Calculated properties

Within PET-OMat-S (machine-learned potential), Hf2CSb (P63/mmc) is found to have a bulk modulus of 145 GPa.